[MACE-MPA-0+D3(BJ) (machine-learned potential)] AlGa2InSe6 (Cm, no. 8): compression modulus = 55 GPa
[DFT (PBEsol)] Pb8S3SeTe4 (R-3m, no. 166): θD from the mean sound velocity = 200.6 K